BEEF-vdW on rescaled rev-vdW-DF2 geometries predicts that inward migration of atomic oxygen at the (0001) surface of ruthenium (initial state: most stable subsurface site down to 2.15 Å, final state: most stable site 2.15–4.3 Å deep, moving atom: the most weakly adsorbed of 3 O per cell (5.2 nm⁻²), others remain adsorbed) (remark: not checked against measurements) has an overall barrier height excluding zero-point energy of 2.02 eV.